First-principles data

Crystal, Space group, Case, Theory, Remark, Result
GeAsSe, Pnna, H on Se's site, DD-RSH-CAM, this method missed its lab check, most positive stable charge 1 e; minimum stable charge state -1 e
4H-silicon carbide, "P63mc, hexagonal", "C-site P neighboring a missing C atom, charge-state-specific ground-state geometry", r2SCAN meta-GGA, not checked against measurements, "lowest eigenvalue of the elastic dipole tensor in charge state -1, with the Fermi level at the VBM (positive for lattice expansion) -4.1 eV; intermediate principal double-force moment of the defect (elastic dipole, positive = expansive), charge -1, Fermi level at the top of the valence band 19.9 eV; most positive principal value of the elastic dipole tensor for charge state -1, Fermi level pinned at the VBM (positive for an expansive defect) 30.2 eV"
amorphous InGaZnO_x (In/Ga/Zn molar ratio 10/1/1), -, "O atom (bonded to 4 In; 2.75 Å from the defect) at interstitial H (charge -1; as a hydroxyl; nearest metals Ga at 2.4 Å, In at 2.8 Å, In at 3.0 Å, In at 3.1 Å and In at 3.1 Å)", HSE06 on r²SCAN geometries, "such values missed their lab check; a learned potential made the glass; metals trap two of the electrons, and in HSE06 such forms are almost never as stable as charge +1; includes a lasting rearrangement of the glass; the sign means little, as η is near 1", ¹⁷O C_Q -2.18 MHz
Al2Ca intermetallic, "Fd-3m, cubic", Ca self-interstitial, DFT (PBEsol), not checked against measurements; its lowest form is Ca on Al's site plus Al interstitial, "E_f,eff (300 °C, stoichiometric composition) 3.94 eV; binding energy (positive if bound) for Ca on Al's site and Al interstitial 0.68 eV"
near-interface Ge_Zn plus H in an a-Al2O3/a-InGaZn4O7 stack, -, 2.3 angstroms inside the InGaZn4O7 (amorphous) from interface 1, HSE06 hybrid DFT, one site in one model; its depth differs with its charge; not checked against measurements, "reaction energy of passivation with H2 as the atomic reservoir, E_F at midgap of amorphous InGaZn4O7 (negative if exothermic) -0.67 eV"
solid Ga(dmap)2(Me), -, "molecular crystal, sp. gr. P-1, Z(primitive) = 2", PBE0-D4//rev-vdW-DF2, "the same calculation in rev-vdW-DF2 missed its lab check on differences between like compounds; melting and decomposition are ignored; this method overstates metal-organics' vapor pressures, on average over tenfold", vapour pressure at 25 °C expressed as log₁₀(p/Pa) 0.8; vapour pressure at 50 °C expressed as log₁₀(p/Pa) 2.1; vapour pressure at 100 °C expressed as log₁₀(p/Pa) 4.0; vapour pressure at 150 °C expressed as log₁₀(p/Pa) 5.5; sublimation temperature at 1 Torr vapor pressure 324 K
an isolated pair of neutral P and Ar atoms, -, "lowest electronic state found, positive if the Ar end is positive", scalar-relativistic r²SCAN, -, permanent dipole moment (PDM) at R = 1.6 Å 3.70 D; permanent dipole moment (PDM) at R = 1.8 Å 3.44 D; permanent dipole moment (PDM) at R = 2 Å 3.01 D; permanent dipole moment (PDM) at R = 2.2 Å 2.51 D; permanent dipole moment (PDM) at R = 2.4 Å 1.49 D; permanent dipole moment (PDM) at R = 2.6 Å 1.00 D
elementary step CH2NH* → CH2* + NH* on TiN(100) with mixed N/Ti termination, -, -, RPBE//rev-vdW-DF2, not checked against measurements, Δ_rE for separately adsorbed species 1.21 eV